amorphous Sb–Te (48 at.% Sb and 52 at.% Te) was studied in r²SCAN+rVV10 (remark: a learned potential made the glass; this method failed its lab check; its conductivities tend to be low), where its Allen-Feldman thermal conductivity at 300 K equals 0.163 W m⁻¹ K⁻¹ and its heat diffusivity at 300 K equals 0.142 mm²/s.